{"formula": "InGaZnO4 (amorphous, low density, 4.75 g/cm³)", "case": "Zn atom (bonded to 4 O; 3.60 Å from the defect) at an O vacancy (charge +2; the missing O was bonded to 1 In and 2 Ga; nearest metals Ga at 1.9 Å, Ga at 2.0 Å, In at 2.4 Å, Ga at 3.3 Å and Ga at 3.5 Å)", "xc": "HSE06 on r2SCAN geometries", "remark": "such values missed their lab check; a learned potential made the glass; the sign means little, as η is near 1", "⁶⁷Zn quadrupole coupling C_Q (eQV_zz/h) [MHz]": -27.6}